Computed values

Task: estimate the r2SCAN meta-GGA result for KCs3I4 in Cmmm.
Answer: volume per atom 55.6 Å3/atom

Q: What does MACE-MPA-0 (machine-learned potential) give for NaZnCdInS4 in P1 (P1 order with 80% unlike pairs)?
A: The polycrystalline transverse sound velocity is 1.933 km s⁻¹ and the θD from elastic constants is 221.2 K.

Q: What does GGA-PBEsol give for HfV₂C₂ in R3̄m?
A: The average DOS within approximately ±0.2 eV of the Fermi level is 0.435 states/eV per atom.

Task: estimate the HSE06+D3 result for N in Immm (at 6 GPa).
Answer: volume per atom 13.8 Å3/atom

Task: estimate the GGA-PBEsol result for NiAs-type chromium(II) sulfide in P6₃/mmc (keeping the NbS lattice).
Answer: net magnetization 1.51 μ_B/atom

Task: estimate the HSE06 hybrid DFT result for Ti₄C₃ in R3̄m.
Answer: average DOS within approximately ±0.2 eV of the Fermi level 0.322 states/eV per atom

Task: estimate the GGA-PBEsol result for NbRhCo₄ in F4̄3m (moments at tetrahedral angles) (remark: doubtful).
Answer: E − E(parallel-spin start) 73.12 meV per Co atom

Q: What does GGA-PBEsol give for MgBeMn2Te4 in Cm (+4.5% uniaxial strain along [010], other dimensions held)?
A: The hole effective mass (harmonic mean over directions) is 1.055 m0, the largest on-site spin moment is 4.189 μB, the strain energy is 10.30 meV atom⁻¹ and the uniaxial stress (tension positive) is 2.545 GPa.